Formula & Symmetry & Method & Calculated E$_{gap}$ [eV] \\
\hline
OsLa$_{2}$NaO$_{6}$ & No. 14 & DFT-HSE06 & 2.58 \\
CdGeO3 ilmenite & R-3 & DFT-HSE06 & 3.19 \\